Calculated properties

Compound, Symmetry, Theory, Result
AgCd2GaTe4, I-42m, HSE, theoretical energy band gap 1.35 eV
MnGeN2, P-4m2, r2SCAN+rVV10, average volume per atom 11.5 Å^3/atom